r2SCAN+rVV10 gives NpPaNa₂Te₄ [No. 10] a magnitude of the Pa spin magnetic moment with spin-orbit coupling of 1.31 μ_B and a magnitude of the Np spin magnetic moment with spin-orbit coupling of 3.77 μ_B.
r2SCAN predicts that LaBi2O4Se [P4/mmm] has a magnitude of the Se spin magnetic moment with spin-orbit coupling of 0.73 μ_B and a net μ_spin (SOC) of 0.98 μB per formula unit.
r2SCAN predicts that Au₃PtPd₁₂ [No. 123] has a magnitude of the Pt spin magnetic moment with spin-orbit coupling of 0.39 μ_B and a net μ_spin (SOC) of 3.05 μB per formula unit.
r2SCAN predicts that Np₂CaSrO₈ [No. 13] has a magnitude of the Np spin magnetic moment with spin-orbit coupling of 0.87 μ_B.
r2SCAN predicts that RuMn₂Hf₃ [No. 65] has a magnitude of the Hf spin magnetic moment with spin-orbit coupling of 0.16 μ_B and a net μ_spin (SOC) of 2.18 μB per formula unit.
r2SCAN+U gives MnBiNaF₆ [No. 163] a magnitude of the Mn spin magnetic moment with spin-orbit coupling of 4.26 μ_B.
r2SCAN predicts that ZrCoIr2 [P4/mmm] has a magnitude of the Co spin magnetic moment with spin-orbit coupling of 1.73 μ_B.
r2SCAN+U+rVV10 predicts that CrRb₂I₄ [No. 139] has a magnitude of the Cr spin magnetic moment with spin-orbit coupling of 3.83 μ_B and a net μ_spin (SOC) of 4.01 μB per formula unit.
r2SCAN+U gives K2CeReO6 [P4mm] a magnitude of the Ce spin magnetic moment with spin-orbit coupling of 0.19 μ_B and a magnitude of the Re spin magnetic moment with spin-orbit coupling of 0.20 μ_B.
r2SCAN+U predicts that Fe₃MnBi₄O₁₂ [No. 1] has a magnitude of the Mn spin magnetic moment with spin-orbit coupling of 3.25 μ_B, a magnitude of the Fe spin magnetic moment with spin-orbit coupling of 3.88 μ_B and a net μ_spin (SOC) of 1.00 μB per formula unit.
r2SCAN+rVV10 predicts that PuCuAg₂Cl₈ [No. 2] has a magnitude of the Cu spin magnetic moment with spin-orbit coupling of 0.50 μ_B and a magnitude of the Pu spin magnetic moment with spin-orbit coupling of 3.75 μ_B.
r2SCAN predicts that Ir₃RhEu₂ [No. 166] has a magnitude of the Eu spin magnetic moment with spin-orbit coupling of 6.65 μ_B, a magnitude of the Rh spin magnetic moment with spin-orbit coupling of 0.22 μ_B, a magnitude of the Ir spin magnetic moment with spin-orbit coupling of 0.35 μ_B and a net μ_spin (SOC) of 12.54 μB per formula unit.
r2SCAN gives SnTi₄Hf [No. 191] a magnitude of the Ti spin magnetic moment with spin-orbit coupling of 0.86 μ_B.
r2SCAN predicts that AcCu₃Tl₂F₁₂ [No. 166] has a magnitude of the Cu spin magnetic moment with spin-orbit coupling of 0.94 μ_B and a net μ_spin (SOC) of 3.99 μB per formula unit.
r2SCAN predicts that Pt₇Pd₂NiSb₂ [No. 65] has a magnitude of the Ni spin magnetic moment with spin-orbit coupling of 1.11 μ_B.
r2SCAN+rVV10 gives Np₂InTl₃Se₆ [No. 12] a magnitude of the Np spin magnetic moment with spin-orbit coupling of 3.54 μ_B and a net μ_spin (SOC) of 7.75 μB per formula unit.
r2SCAN gives Ir₆Rh₅Ni [No. 71] a magnitude of the Ni spin magnetic moment with spin-orbit coupling of 0.67 μ_B and a net μ_spin (SOC) of 1.80 μB per formula unit.
r2SCAN predicts that Au₄Pd₃Mn₂ [No. 12] has a magnitude of the Mn spin magnetic moment with spin-orbit coupling of 4.21 μ_B.
r2SCAN gives Pa₄CrO₁₀ [No. 2] a magnitude of the Cr spin magnetic moment with spin-orbit coupling of 3.25 μ_B, a magnitude of the Pa spin magnetic moment with spin-orbit coupling of 0.23 μ_B and a net μ_spin (SOC) of 2.68 μB per formula unit.
r2SCAN gives CaSbF6 [R-3] a magnitude of the Sb spin magnetic moment with spin-orbit coupling of 0.18 μ_B.
r2SCAN gives CuPt₁₂Pd₃ [No. 123] a magnitude of the Pd spin magnetic moment with spin-orbit coupling of 0.00 μ_B and a net μ_spin (SOC) of 0.00 μB per formula unit.
r2SCAN gives U3Pt4 [R-3] a magnitude of the U spin magnetic moment with spin-orbit coupling of 1.98 μ_B and a net μ_spin (SOC) of 6.97 μB per formula unit.
r2SCAN+U predicts that Na3NpBr6 [P21/c] has a magnitude of the Np spin magnetic moment with spin-orbit coupling of 3.64 μ_B and a net μ_spin (SOC) of 3.88 μB per formula unit.
r2SCAN+rVV10 predicts that UMgBa₂Te₅ [No. 36] has a magnitude of the U spin magnetic moment with spin-orbit coupling of 2.02 μ_B.
r2SCAN+rVV10 predicts that PuSc₂Tl₃Se₆ [No. 12] has a magnitude of the Pu spin magnetic moment with spin-orbit coupling of 4.60 μ_B.
r2SCAN gives Al₂Pt₂FeMnTi₂ [No. 115] a magnitude of the Fe spin magnetic moment with spin-orbit coupling of 1.84 μ_B.
r2SCAN gives OsRb₃O₅ [No. 63] a magnitude of the Os spin magnetic moment with spin-orbit coupling of 0.30 μ_B.
r2SCAN+U+rVV10 predicts that SnMnTlBr₆ [No. 149] has a magnitude of the Mn spin magnetic moment with spin-orbit coupling of 4.54 μ_B and a magnitude of the Sn spin magnetic moment with spin-orbit coupling of 0.22 μ_B.
r2SCAN+U gives PuTl₂RbI₆ [No. 146] a magnitude of the Pu spin magnetic moment with spin-orbit coupling of 4.76 μ_B and a net μ_spin (SOC) of 4.86 μB per formula unit.
r2SCAN gives CuPt₆Mn [No. 123] a magnitude of the Mn spin magnetic moment with spin-orbit coupling of 4.02 μ_B.
r2SCAN predicts that CoCrHf [No. 74] has a magnitude of the Cr spin magnetic moment with spin-orbit coupling of 2.24 μ_B.
r2SCAN+U predicts that UK₂RbF₆ [No. 146] has a magnitude of the U spin magnetic moment with spin-orbit coupling of 2.36 μ_B and a net μ_spin (SOC) of 2.90 μB per formula unit.